DFT results

Formula, System, Method, Co-O distance (bond that the reaction breaks) [Å], Co-O Mayer bond order (bond that the reaction breaks), Al-H distance (bond that the reaction breaks) [Å], Al-H Mayer bond order (bond that the reaction breaks), Co-H distance (bond that the reaction forms) [Å], Co-H Mayer bond order (bond that the reaction forms)
transition state of the gas-phase ligand exchange Co(acac)2 + AlH(CH3)2 → CoH(acac) + Al(acac)(CH3)2, "quartet path, step 1 of 2; acac: acetylacetonate", ωB97X-D3(BJ), 1.99, 0.77, 1.62, 0.91, 2.74, 0.05